{"compound": "Ni2Cu3", "space_group": "C2/m", "method": "PBEsol", "shortest distance between two atoms [Å]": 2.445}